Calculated properties

Compound & Space group & Theory & Mean electron mass [m_e] \\
\hline
rhombohedral CsPrS$_{2}$ & R-3m & r²SCAN+rVV10 & 0.51 \\
triclinic C$_{10}$H$_{11}$ClN$_{3}$O$_{4}$P & P-1 & r²SCAN+rVV10 & 5.70 \\
orthorhombic PdPS & Pbcn & r²SCAN+rVV10 & 0.81 \\
tetragonal AcTaS$_{4}$ & I4$_{1}$/amd & r²SCAN+rVV10 & 0.71 \\
RbNaPtP2 & Cmcm & r2SCAN & 0.21 \\
triclinic SrCuHg$_{2}$F$_{8}$ & P-1 & r2SCAN & 0.69 \\
rhombohedral ScZr$_{3}$F$_{15}$ & R-3c & r2SCAN & 7.70 \\
monoclinic CdSnCl$_{4}$ & P2/m & r²SCAN+rVV10 & 0.70 \\
monoclinic RbCdVBr$_{6}$ & C2 & r²SCAN+U+rVV10 & 24.00 \\
orthorhombic RbTi$_{3}$NbO$_{9}$ & Pmn2$_{1}$ & r2SCAN & 2.00 \\
Ba2AgAs & Fm-3m & r²SCAN+rVV10 & 0.16 \\
monoclinic CdTeBr$_{6}$ & C2/m & r²SCAN+rVV10 & 1.40 \\